Al2B6N5P3 (space group P3m1), -1.5% biaxial strain in the (0001) plane / r²SCAN (remark: without LO-TO splitting) / top optical phonon 1120 cm⁻¹